crystal & system & method & remark & result \\
\hline
monoclinic HfO2(001) after amination, bearing bridging NH2 at 3.8 nm⁻² and bridging OH at 3.8 nm⁻² & band of the symmetric N-H stretch of NH2 bonded to two Hf (2 modes per cell) at the reacting site before the step N-H* + MoO2Cl2 → N-MoO2Cl* + HCl, supercell cross-section 1.1 nm² & r2SCAN+rVV10 & - & mean bond distance of the stretching bonds 1.014 Å; Cartesian force constant of the bonded pair projected onto the bond axis 40.9 eV/Å² \\
PtF4/Pt(111) adsorption system & - & detailed balance with unit sticking on optB88-vdW//rev-vdW-DF2 & the same calculation in rev-vdW-DF2 missed its lab check on binding energies & desorption rate constant at 200 °C, log10(k/s⁻¹) -13.0; desorption rate constant at 300 °C, log10(k/s⁻¹) -7.8; desorption rate constant at 400 °C, log10(k/s⁻¹) -4.3 \\